First-principles data

Crystal	Case	Functional	Remark	C_Q(¹⁷O) [MHz]	Electric-field-gradient (EFG) asymmetry η
InGaZnO$_{4}$ (amorphous, quench rate = 3 K/ps)	O atom (bonded to 2 In, 1 Ga and 1 Zn; 3.16 Å from the defect) at interstitial H (charge -1; as H on metal; nearest metals In at 1.9 Å, Zn at 1.9 Å, Zn at 2.5 Å, In at 3.2 Å and In at 3.3 Å)	r2SCAN meta-GGA	such values missed their lab check; a learned potential made the glass; usually not the lowest form at this charge; includes a lasting rearrangement of the glass	1.90	0.40